DFT results

[LAK with a full core hole on r2SCAN geometries] glassy InGaZnO4, O atom (neighbours Ga at 1.97 Å (which has 5 O), In at 2.07 Å (5 O), In at 2.08 Å (5 O)), no defects, quench #2, broadening = 1 eV, energy calibrated to expt. ZnO peak (remark: not checked against measurements; a learned potential made the glass): O K-edge XAS peak cross-section (1st of 4 peaks) = 0.80 Mb, O K-edge XAS peak cross-section (peak 2 of 4) = 0.78 Mb, oxygen K-edge X-ray absorption cross section at peak 3 of 4 = 0.58 Mb, peak absorption cross section σ_peak at the oxygen K edge (4th peak out of 4) = 0.40 Mb
[rev-vdW-DF2//r2SCAN+rVV10] CN adsorbed on α-cristobalite SiO2(101) with 4.9 single silanols per nm², coverage 0.61 per nm², reacted: CHNO (with OH from the surface, on Si) (remark: the same calculation in r2SCAN+rVV10 missed its lab check; other products may be lower): energy change on reactive adsorption of the gas-phase molecule (negative if exothermic) = -1.66 eV